Simulation summary

HISS + one-dimensional multiphonon theory with HSE06 coupling gives Tc on the Ti site in rutile titanium dioxide (overall spin moment 0 μB when the defect charge is +3, 1 μB when it is +2) (remark: depends on the cell's size; the host also self-traps holes; other routes probably dominate; such values missed their lab check badly, and real capture can be far faster) a hole capture cross section by direct multiphonon emission at 300 K for the defect in charge state +2 of 8.1e-20 cm². r2SCAN with HSE06 band edges gives Pt on the Al site in cubic ordered In₀.₂₅Al₀.₇₅P in P4̄3m (chemically ordered alloy) a lowest stable charge state of -2 e.